Calculated properties

According to r2SCAN+rVV10, Hg2PBr (space group Pmma) has a depth of the monolayer conduction band minimum below the vacuum level of 5.73 eV, a layer thickness between outermost atomic planes of 10.58 Å, a d_interlayer (bulk) of 7.00 Å and a shortest interatomic distance between layers of 3.37 Å.